Calculated properties

| formula | system | method | remark | shortest Ag-Ir distance from the solute [Å] | Bader charge on the Ag solute atom [e] | Hirshfeld magnetic moment of the Ag solute [Bohr magnetons] | Voronoi cell volume of the Ag solute [Å^3] |
|---|---|---|---|---|---|---|---|
| Ag segregant at the Ti-terminated Ir(111)/TiN(111) coincidence interface | ground-state solute site, one solute per 1.02 nm² of interface, lattice-matched at 16:13 surface cells with a 13.9° twist, TiN strained by 0.8% and 0.8% | r2SCAN meta-GGA | an idealized interface, with no sites tried inside the TiN | 2.75 | 0.19 | 0.00 | 15.4 |